DFT results

SrFeAlSe4 [P4/nbm] was studied in DFT (r2SCAN), where its net magnetization equals 0.71 μB/atom. Within DFT (r2SCAN), RhCo7 [Fm-3m] is found to have a net magnetization of 1.77 μB/atom. W2MnPtNi2 [P4mm] (+1.6% equibiaxial strain in (100), other strain components zero) was studied in SOGGA, where its net magnetization equals 0.00 μB/atom. Within DFT (r2SCAN), Cu3Co4Ru [Cm] is found to have a net magnetization of 0.97 μB/atom. MnNF [Pmn21] (under an applied pressure of 2 GPa) was studied in LAK, where its net magnetization equals 0.00 μB/atom. Co6AlGaSi4 [P6/mmm] was studied in DFT (PBEsol) (remark: doubtful), where its net magnetization equals 0.07 μB/atom. Zr2Sn2FeCo [P4212] was studied in MS1, where its net magnetization equals 0.37 μB/atom. TiMoCo [P3m1] was studied in DFT-LDA, where its net magnetization equals 0.13 μB/atom. Within PBEsol+U, GdPdAl [Pnma] is found to have a net magnetization of 2.43 μB/atom. HfReSe3Te [P3m1] was studied in vdW-DF2, where its net magnetization equals 0.16 μB/atom. Ra2LaOsO6 [Fm-3m] (+1% biaxial strain parallel to (001)) was studied in hybrid DFT (HSE06), where its net magnetization equals 0.30 μB/atom. Within DFT (PBEsol), Mn2Al3Ga3 [C222] (+2.4% equibiaxial strain in (001), other strain components zero) is found to have a net magnetization of 0.48 μB/atom.